Relaxed structures from a DFT study of interstitial Si at the Si core of the Lomer edge dislocation in SiC (F-43m)

They can include metastable forms and reference structures, such as a clean host or a free molecule. Learned potentials proposed many of the starting structures, and made any amorphous part.

The defect in the dipole's cell (C280Si281, charge +2), relaxed in r2SCAN:
561
Lattice="15.3561 -15.482 -1.5404 15.3562 15.482 1.5401 0 0 12.3218" pbc="T T T"
Si 15.262 -13.833 0.006
C 13.886 -12.652 0.005
C 16.906 -12.729 0.008
Si 15.73 -9.393 0.006
Si 18.8 -9.432 0.012
Si 12.727 -9.315 0.004
Si 9.725 -9.203 0.004
C 14.267 -8.259 0.004
C 17.3 -8.3 0.007
C 20.406 -8.33 0.011
C 8.186 -8.187 0.004
C 11.265 -8.2 0.003
Si 6.647 -5.157 0.006
Si 9.724 -5.156 0.002
Si 12.737 -5.07 0
Si 15.741 -4.996 0.001
Si 18.825 -4.949 0.002
Si 21.967 -4.875 0.001
Si 25.116 -4.875 -0.001
C 8.185 -4.166 0.004
C 5.171 -4.056 0.01
C 11.197 -4.051 -0.001
C 14.178 -3.916 -0.003
C 17.226 -3.868 0.001
C 20.346 -3.796 0.001
C 26.737 -3.797 0
C 23.542 -3.697 0
Si 6.982 -1.044 0.015
Si 9.359 -1.023 -0.014
Si 4.04 -0.767 0.017
Si 12.292 -0.733 -0.027
Si 1.058 -0.607 0.008
Si 15.303 -0.603 -0.003
Si 18.383 -0.524 0.001
Si 28.698 -0.525 0.003
Si 21.56 -0.366 0.002
Si 25.524 -0.366 0.002
C 5.657 0.23 0.038
Si 8.123 1.831 1.161
C 15.031 -14.917 1.547
Si 14.054 -11.564 1.545
Si 17.089 -11.637 1.548
C 18.739 -10.559 1.548
C 15.647 -10.486 1.546
C 12.667 -10.369 1.544
Si 8.187 -7.177 1.545
Si 11.268 -7.181 1.543
Si 14.282 -7.193 1.544
Si 17.319 -7.191 1.547
Si 23.541 -7.187 1.546
C 6.64 -6.167 1.547
C 9.732 -6.167 1.543
C 12.775 -6.113 1.541
C 15.788 -6.084 1.544
C 18.864 -6.074 1.547
C 21.986 -6.035 1.544
Si 8.185 -3.168 1.544
Si 11.129 -3.012 1.536
Si 14.069 -2.842 1.539
Si 17.117 -2.769 1.542
Si 20.267 -2.67 1.543
Si 26.815 -2.67 1.542
Si 23.542 -2.537 1.542
C 9.6 -2.029 1.531
C 12.479 -1.781 1.534
C 15.492 -1.686 1.54
C 18.578 -1.62 1.542
C 28.503 -1.622 1.544
C 21.78 -1.484 1.542
C 25.303 -1.485 1.542
Si 10.44 1.286 1.506
Si 13.423 1.57 1.533
Si 16.461 1.651 1.539
Si 19.458 1.755 1.542
Si 27.625 1.755 1.543
Si 22.257 2.087 1.543
Si 24.827 2.086 1.543
C 11.697 2.643 1.527
C 14.813 2.754 1.536
C 17.839 2.83 1.541
C 20.708 3.052 1.543
C 26.375 3.052 1.543
C 23.542 3.325 1.543
Si 9.772 6.005 1.544
Si 12.922 6.046 1.537
Si 15.997 6.088 1.541
Si 19.001 6.167 1.544
Si 22.004 6.279 1.544
C 8.183 7.126 1.541
C 11.31 7.139 1.535
C 14.424 7.178 1.54
C 17.46 7.221 1.544
C 20.464 7.282 1.545
Si 18.988 10.408 1.547
Si 12.901 10.531 1.54
Si 15.984 10.482 1.544
C 14.499 11.611 1.543
C 17.545 11.559 1.547
Si 20.423 -7.186 1.551
Si 5.231 -3.025 1.554
C 6.76 -2.046 1.555
C 3.869 -1.807 1.57
Si 5.876 1.25 1.582
Si 2.934 1.565 1.551
C 4.655 2.639 1.557
Si 6.583 6.022 1.56
Si 15.286 -13.829 3.086
C 13.901 -12.653 3.085
C 16.944 -12.73 3.088
Si 15.736 -9.396 3.087
Si 18.812 -9.442 3.091
Si 12.73 -9.315 3.084
Si 9.726 -9.203 3.084
C 20.422 -8.351 3.087
C 14.271 -8.261 3.084
C 17.308 -8.306 3.086
C 8.187 -8.187 3.085
C 11.266 -8.2 3.084
Si 6.648 -5.157 3.087
Si 9.725 -5.155 3.083
Si 12.736 -5.07 3.081
Si 15.74 -4.996 3.084
Si 18.825 -4.95 3.087
Si 21.967 -4.876 3.085
Si 25.117 -4.876 3.082
C 8.187 -4.165 3.085
C 5.172 -4.058 3.094
C 11.196 -4.05 3.078
C 14.177 -3.916 3.082
C 17.225 -3.868 3.084
C 20.345 -3.795 3.084
C 26.738 -3.796 3.082
C 23.542 -3.696 3.083
Si 7.008 -1.042 3.097
Si 9.348 -1.032 3.078
Si 4.087 -0.739 3.12
Si 12.265 -0.721 3.086
Si 1.075 -0.605 3.089
Si 15.29 -0.601 3.079
Si 18.377 -0.523 3.082
Si 28.704 -0.524 3.084
Si 21.559 -0.365 3.082
Si 25.525 -0.366 3.083
C 5.754 0.287 3.148
C 10.582 0.316 3.087
C 2.739 0.488 3.094
C 13.622 0.495 3.077
C 16.692 0.567 3.08
C 19.776 0.669 3.082
C 27.307 0.669 3.084
C 22.726 1.069 3.083
C 24.358 1.069 3.083
Si 4.852 3.748 3.094
Si 11.511 3.748 3.07
Si 14.635 3.846 3.077
Si 17.673 3.918 3.082
Si 20.615 4.103 3.084
Si 26.47 4.103 3.084
Si 23.543 4.29 3.084
C 6.566 4.81 3.076
C 9.793 4.803 3.058
C 12.983 4.922 3.073
C 16.079 4.995 3.081
C 19.061 5.113 3.084
C 22.015 5.275 3.084
C 25.07 5.275 3.084
Si 11.3 8.291 3.08
Si 14.407 8.288 3.082
Si 17.445 8.287 3.085
Si 20.46 8.3 3.086
C 9.741 9.446 3.081
C 12.861 9.404 3.08
C 15.937 9.394 3.085
C 18.952 9.366 3.088
Si 17.645 12.626 3.097
Si 14.606 12.71 3.085
C 16.227 13.79 3.089
Si 8.175 3.769 3.188
C 8.188 2.404 4.523
C 15.049 -14.913 4.627
Si 14.061 -11.565 4.625
Si 17.105 -11.636 4.629
C 18.752 -10.565 4.629
C 15.656 -10.49 4.626
C 12.672 -10.371 4.624
Si 8.188 -7.177 4.625
Si 11.269 -7.181 4.624
Si 14.284 -7.194 4.623
Si 17.324 -7.196 4.627
Si 20.435 -7.203 4.631
Si 23.544 -7.2 4.624
C 6.642 -6.166 4.628
C 9.732 -6.165 4.625
C 12.776 -6.113 4.622
C 15.792 -6.087 4.624
C 18.871 -6.082 4.626
C 21.989 -6.041 4.624
Si 8.186 -3.17 4.628
Si 5.24 -3.022 4.636
Si 11.128 -3.016 4.619
Si 14.063 -2.839 4.623
Si 17.113 -2.767 4.623
Si 20.266 -2.668 4.623
Si 26.819 -2.669 4.623
Si 23.543 -2.536 4.622
C 6.765 -2.046 4.636
C 9.603 -2.04 4.618
C 12.472 -1.78 4.623
C 15.484 -1.682 4.621
C 18.573 -1.618 4.622
C 28.511 -1.619 4.625
C 21.779 -1.483 4.623
C 25.307 -1.484 4.623
Si 6.144 1.403 4.626
Si 10.216 1.413 4.588
Si 2.999 1.578 4.63
Si 13.37 1.582 4.613
Si 16.443 1.654 4.619
Si 19.451 1.756 4.622
Si 27.634 1.756 4.624
Si 22.257 2.087 4.623
Si 24.83 2.086 4.623
C 4.744 2.651 4.63
C 11.626 2.653 4.606
C 14.784 2.754 4.616
C 17.828 2.829 4.621
C 20.705 3.051 4.623
C 26.381 3.051 4.624
C 23.543 3.324 4.624
Si 6.605 5.975 4.644
Si 9.766 5.976 4.63
Si 12.917 6.04 4.616
Si 15.994 6.086 4.622
Si 19 6.166 4.625
Si 22.004 6.279 4.625
C 8.186 7.111 4.62
C 11.306 7.132 4.614
C 14.421 7.175 4.62
C 17.459 7.22 4.625
C 20.464 7.281 4.626
Si 18.989 10.407 4.631
Si 12.902 10.532 4.622
Si 15.984 10.481 4.629
C 14.501 11.612 4.625
C 17.544 11.557 4.637
C 3.892 -1.791 4.654
C 10.5 0.373 6.139
Si 8.195 3.592 6.128
Si 11.495 3.76 6.148
C 9.79 4.782 6.14
Si 15.292 -13.828 6.167
C 13.905 -12.653 6.165
C 16.953 -12.73 6.17
Si 15.739 -9.397 6.165
Si 18.82 -9.447 6.169
Si 12.731 -9.316 6.164
Si 9.727 -9.203 6.164
C 20.437 -8.369 6.169
C 14.273 -8.262 6.163
C 17.313 -8.31 6.166
C 8.188 -8.188 6.165
C 11.268 -8.201 6.163
Si 6.65 -5.155 6.17
Si 9.724 -5.154 6.166
Si 12.736 -5.071 6.162
Si 15.741 -4.997 6.163
Si 18.826 -4.951 6.163
Si 21.969 -4.877 6.162
Si 25.119 -4.877 6.16
C 8.187 -4.162 6.172
C 5.177 -4.054 6.177
C 11.197 -4.052 6.162
C 14.177 -3.917 6.161
C 17.225 -3.868 6.162
C 20.346 -3.796 6.162
C 26.741 -3.796 6.161
C 23.543 -3.697 6.161
Si 7.035 -1.035 6.175
Si 9.34 -1.033 6.158
Si 4.147 -0.695 6.18
Si 12.228 -0.693 6.151
Si 1.098 -0.597 6.168
Si 15.276 -0.595 6.159
Si 18.372 -0.521 6.162
Si 28.715 -0.522 6.164
Si 21.558 -0.365 6.163
Si 25.529 -0.365 6.163
C 5.88 0.375 6.187
C 2.777 0.504 6.172
C 13.599 0.506 6.154
C 16.682 0.57 6.16
C 19.772 0.67 6.162
C 27.315 0.67 6.164
C 22.727 1.069 6.163
C 24.36 1.069 6.163
Si 4.886 3.756 6.172
Si 14.629 3.847 6.157
Si 17.671 3.917 6.162
Si 20.615 4.102 6.164
Si 26.473 4.102 6.164
Si 23.544 4.289 6.164
C 6.594 4.774 6.157
C 12.984 4.92 6.153
C 16.078 4.993 6.16
C 19.06 5.111 6.164
C 22.016 5.274 6.164
C 25.072 5.274 6.164
Si 11.302 8.287 6.158
Si 14.408 8.287 6.161
Si 17.447 8.287 6.166
Si 20.462 8.3 6.167
C 9.742 9.442 6.16
C 12.863 9.404 6.159
C 15.939 9.393 6.167
C 18.954 9.366 6.17
Si 17.66 12.636 6.179
Si 14.614 12.713 6.166
C 16.242 13.796 6.17
C 8.221 2.394 7.644
C 15.042 -14.914 7.707
Si 14.058 -11.565 7.706
Si 17.098 -11.637 7.71
C 18.752 -10.565 7.712
C 15.653 -10.488 7.706
C 12.67 -10.37 7.704
Si 8.188 -7.179 7.705
Si 11.269 -7.183 7.703
Si 14.284 -7.195 7.703
Si 17.324 -7.196 7.703
Si 20.431 -7.198 7.698
Si 23.546 -7.198 7.693
C 6.642 -6.169 7.707
C 9.733 -6.168 7.704
C 12.776 -6.115 7.701
C 15.792 -6.089 7.701
C 18.869 -6.079 7.701
C 21.99 -6.04 7.7
Si 8.187 -3.158 7.712
Si 5.249 -3.012 7.716
Si 11.128 -3.012 7.7
Si 14.061 -2.835 7.696
Si 17.113 -2.767 7.7
Si 20.266 -2.669 7.702
Si 26.821 -2.669 7.702
Si 23.543 -2.537 7.701
C 6.768 -2.025 7.724
C 9.609 -2.03 7.705
C 3.916 -1.765 7.719
C 12.466 -1.77 7.689
C 15.484 -1.681 7.698
C 18.574 -1.618 7.701
C 28.514 -1.619 7.704
C 21.779 -1.484 7.702
C 25.308 -1.484 7.702
Si 6.199 1.431 7.729
Si 10.194 1.426 7.674
Si 3.017 1.584 7.713
Si 13.367 1.585 7.694
Si 16.443 1.654 7.7
Si 19.453 1.756 7.703
Si 27.637 1.756 7.705
Si 22.258 2.087 7.704
Si 24.831 2.086 7.704
C 4.762 2.651 7.716
C 11.628 2.654 7.687
C 14.786 2.754 7.697
C 17.83 2.829 7.702
C 20.707 3.051 7.704
C 26.383 3.051 7.704
C 23.545 3.324 7.704
Si 6.629 5.935 7.707
Si 9.779 5.963 7.68
Si 12.925 6.044 7.691
Si 15.998 6.086 7.7
Si 19.002 6.166 7.704
Si 22.006 6.278 7.705
C 8.195 7.1 7.7
C 11.313 7.132 7.69
C 14.427 7.177 7.698
C 17.462 7.22 7.704
C 20.466 7.28 7.706
Si 18.994 10.409 7.712
Si 12.905 10.532 7.701
Si 15.989 10.484 7.708
C 14.506 11.614 7.705
C 17.553 11.563 7.715
Si 8.288 3.596 9.136
Si 15.267 -13.83 9.249
C 13.888 -12.652 9.246
Si 15.733 -9.395 9.245
Si 18.81 -9.439 9.246
Si 12.729 -9.316 9.244
Si 9.726 -9.203 9.245
C 14.269 -8.26 9.244
C 17.306 -8.305 9.245
C 20.421 -8.347 9.236
C 8.188 -8.188 9.246
C 11.266 -8.201 9.244
Si 6.649 -5.157 9.247
Si 9.725 -5.156 9.243
Si 12.737 -5.071 9.24
Si 15.741 -4.997 9.239
Si 18.826 -4.95 9.24
Si 21.968 -4.877 9.239
Si 25.118 -4.876 9.238
C 8.186 -4.165 9.246
C 5.175 -4.056 9.25
C 11.197 -4.053 9.239
C 14.178 -3.918 9.234
C 17.226 -3.868 9.24
C 20.346 -3.796 9.241
C 26.74 -3.796 9.241
C 23.543 -3.697 9.241
Si 9.35 -1.02 9.246
Si 12.253 -0.703 9.225
Si 1.089 -0.6 9.249
Si 15.288 -0.598 9.238
Si 18.378 -0.522 9.241
Si 28.71 -0.523 9.245
Si 21.56 -0.366 9.243
Si 25.528 -0.366 9.243
C 10.546 0.366 9.213
C 13.621 0.502 9.235
C 16.694 0.568 9.24
C 19.778 0.669 9.243
C 27.312 0.669 9.244
C 22.728 1.069 9.244
C 24.36 1.069 9.244
Si 11.541 3.764 9.222
Si 14.648 3.848 9.237
Si 17.679 3.917 9.242
Si 20.618 4.102 9.244
Si 26.472 4.103 9.244
Si 23.545 4.29 9.244
C 9.834 4.797 9.216
C 13.009 4.931 9.231
C 16.089 4.996 9.24
C 19.065 5.112 9.244
C 22.018 5.275 9.245
C 25.072 5.275 9.244
Si 11.304 8.287 9.231
Si 14.41 8.287 9.239
Si 17.447 8.286 9.244
Si 20.462 8.298 9.246
C 9.744 9.443 9.237
C 12.864 9.404 9.238
C 15.939 9.392 9.244
C 18.955 9.365 9.248
Si 14.618 12.714 9.244
C 16.249 13.801 9.248
C 16.908 -12.728 9.252
Si 7.036 -1.016 9.27
Si 4.133 -0.698 9.264
C 5.877 0.397 9.3
C 2.764 0.503 9.255
Si 4.878 3.742 9.259
C 6.62 4.741 9.269
Si 17.672 12.647 9.252
C 8.709 2.408 10.63
Si 9.776 5.984 10.742
C 15.017 -14.919 10.787
Si 14.049 -11.564 10.786
Si 17.075 -11.636 10.791
C 15.64 -10.484 10.788
C 18.723 -10.548 10.797
C 12.665 -10.368 10.785
Si 8.187 -7.178 10.786
Si 11.268 -7.182 10.784
Si 14.282 -7.193 10.784
Si 17.32 -7.193 10.784
Si 20.427 -7.19 10.78
Si 23.543 -7.19 10.775
C 6.641 -6.168 10.787
C 9.732 -6.167 10.784
C 12.775 -6.113 10.782
C 15.789 -6.085 10.782
C 18.866 -6.076 10.782
C 21.987 -6.037 10.781
Si 8.185 -3.169 10.786
Si 5.235 -3.022 10.791
Si 11.133 -3.016 10.778
Si 14.072 -2.844 10.771
Si 17.118 -2.769 10.78
Si 20.268 -2.669 10.782
Si 26.817 -2.67 10.782
Si 23.542 -2.537 10.782
C 6.762 -2.043 10.793
C 9.604 -2.039 10.779
C 3.878 -1.798 10.784
C 12.485 -1.788 10.759
C 15.492 -1.686 10.778
C 18.578 -1.62 10.782
C 28.506 -1.621 10.784
C 21.78 -1.484 10.783
C 25.305 -1.484 10.783
Si 10.429 1.424 10.755
Si 2.945 1.577 10.8
Si 13.437 1.585 10.776
Si 16.467 1.654 10.781
Si 19.461 1.755 10.783
Si 27.627 1.756 10.785
Si 22.259 2.087 10.784
Si 24.829 2.087 10.784
C 4.639 2.656 10.814
C 11.77 2.665 10.768
C 14.834 2.756 10.778
C 17.846 2.83 10.782
C 20.711 3.052 10.784
C 26.377 3.052 10.785
C 23.544 3.325 10.785
Si 6.606 5.985 10.76
Si 12.926 6.045 10.773
Si 16 6.087 10.781
Si 19.003 6.166 10.784
Si 22.006 6.279 10.785
C 8.19 7.114 10.774
C 11.313 7.135 10.771
C 14.427 7.178 10.78
C 17.462 7.221 10.785
C 20.465 7.281 10.786
Si 18.992 10.408 10.787
Si 12.904 10.531 10.779
Si 15.987 10.482 10.782
C 14.504 11.612 10.783
C 17.549 11.56 10.784
Si 5.943 1.375 10.928
C 7.717 2.093 11.573
C 10.637 0.298 12.262
C 2.708 0.48 12.334
C 13.647 0.49 12.314
C 16.705 0.565 12.321
C 19.782 0.668 12.323
C 27.301 0.668 12.325
C 22.727 1.069 12.324
C 24.357 1.069 12.324
Si 11.55 3.744 12.31
Si 4.817 3.755 12.343
Si 14.652 3.846 12.317
Si 17.68 3.917 12.322
Si 20.618 4.103 12.325
Si 26.468 4.103 12.325
Si 23.543 4.29 12.325
C 9.812 4.83 12.304
C 6.522 4.875 12.332
C 12.998 4.932 12.319
C 16.088 4.998 12.322
C 19.065 5.113 12.325
C 22.017 5.275 12.326
C 25.069 5.276 12.325
Si 11.301 8.29 12.313
Si 14.409 8.288 12.321
Si 17.446 8.287 12.325
Si 20.461 8.299 12.327
C 9.742 9.445 12.319
C 12.862 9.404 12.32
C 15.939 9.394 12.324
C 18.953 9.366 12.328
Si 17.651 12.631 12.323
Si 14.609 12.711 12.324
C 16.233 13.793 12.326
Si 8.135 3.934 12.407
